Simulation summary

| formula | case | functional | remark | result |
|---|---|---|---|---|
| oxygen vacancy close to the Ge(001)–GeO2 interface in structural model 2 | 1.5 Å into the Ge from interface 1, total charge 0, reaction: Ge-Ge + H2 → Ge-H + H-Ge | r²SCAN | one path at one site in one model; not checked against measurements | Ea (forward) 2.47 eV |
| a regular Si-N bond near the interface of nitrided SiO2 on the polar faces of 4H-SiC | 1.2 Å into the 4H-SiC from interface 2, the C face, (000-1), of 4H-SiC against nitrided SiO2, total charge 0, reaction: Si-N + H2 → Si-H + H-N | HSE06 | one path at one site in one model; not checked against measurements | Ea (forward) 1.74 eV; activation energy of the reverse reaction 0.77 eV; ΔE_rxn 0.97 eV |
| O vacancy near the interface of SiO2 on Si0.5Ge0.5(001) strained to Si | 5.7 Å into the amorphous SiO2 from interface 1, total charge 0, reaction: Si-Si + HF → Si-F + H-Si | r2SCAN+rVV10 | one path at one site in one model; the reactants have a lower arrangement; not checked against measurements | Ea (forward) 1.24 eV; ΔE_rxn -2.49 eV |
| Ge DB (Si3≡Ge•) near the relaxed-Si0.75Ge0.25(001)/SiO2 interface | 0.5 Å into the Si0.75Ge0.25 from interface 2, total charge 0, reaction: Ge• + HF → Ge-F + H | r2SCAN+rVV10 | one path at one site in one model; not checked against measurements | Ea (forward) 1.91 eV; activation energy of the reverse reaction 0.37 eV; ΔE_rxn 1.54 eV |